DFT results

Formula; Symmetry; Theory; Remark; mh* (harmonic average over directions) [m_e]
As4SOSe4; Cm; rVV10; doubtful; 0.335